Si5C3Ge2 in Imm2, at 6 GPa by vdW-DF-cx → N(E) within ~0.2 eV of E_F 0.180 states/eV per atom